First-principles data

Within HSE06, Na2DyMoO4(PO4) (Ibca) (remark: 4f levels left out) is found to have a theoretical smallest valence-to-conduction band separation at the same k-point of 5.76 eV.